{"compound": "Hf3Sb", "space_group": "I-4", "method": "r²SCAN", "√⟨v_F²⟩ [10⁵ m/s]": 1.79}
{"compound": "NaLaSnSe4", "space_group": "Ama2", "method": "at 0 K, r²SCAN+rVV10", "maximum clamped Pockels coefficient r^S [pm/V]": 8.61, "maximum n³r (clamped) [pm/V]": 151.8, "maximum clamped electro-optic figure of merit n³r/ε (ε along the field) [pm/V]": 10.34}
{"compound": "LT-dimagnesium nickel tetrahydride", "observed": "band gap = 1.68 eV (low-temperature monoclinic, powder, resistivity and reflection)", "method": "HSE", "theoretical band gap [eV]": 2.50}
{"compound": "Hf2InB", "space_group": "P63/mmc", "method": "r²SCAN", "mean atomic volume [Å^3/atom]": 19.0}
{"compound": "Mo2O6·H2O", "space_group": "#4", "method": "r²SCAN+rVV10", "static relative permittivity": 10.9}
{"compound": "Sr2OF2", "space_group": "#164", "method": "HSE", "theoretical smallest direct gap [eV]": 5.88}
{"compound": "W2RbCsO6F2", "space_group": "#1", "method": "PET-MAD, harmonic, on a structure that the potential relaxed and DFT didn't", "lowest Γ-point optical phonon frequency from a machine-learned potential (negative if imaginary) [cm-1]": 49, "ω_max(Γ) (MLIP, no LO-TO splitting) [cm-1]": 924, "minimum phonon frequency over cell-doubling q-points with a machine-learned interatomic potential (negative values denote imaginary frequencies) [cm-1]": -27, "MLIP minimum phonon frequency ω_min (negative if imaginary, otherwise 0) [cm-1]": -27, "highest phonon frequency from a machine-learned interatomic potential [cm-1]": 977}
{"compound": "Ta2SrRb2O7", "space_group": "#139", "method": "r²SCAN", "remark": "without LO-TO splitting", "ω_max(Γ) [cm-1]": 799}
{"compound": "LiMgPtAl", "space_group": "F-43m", "method": "r²SCAN", "solar absorptance αs (flat surface) [%]": 21, "LSPR quality factor −ε′/ε″ (λ = 633 nm)": 3.73, "power reflection coefficient at 633 nm [%]": 87, "T_vis (daylight, 10 nm thick film) [%]": 64}
{"compound": "LaRhP", "space_group": "I41md", "method": "GGA-PBEsol", "ρ(300 K) [μΩ cm]": 81.9}
{"compound": "Sc2Sr3O5Cl2", "space_group": "#139", "method": "r²SCAN+rVV10", "ΔEf [eV per atom]": -3.44}
{"compound": "AcKO2", "space_group": "#166", "method": "HSE", "theoretical smallest direct gap [eV]": 5.03}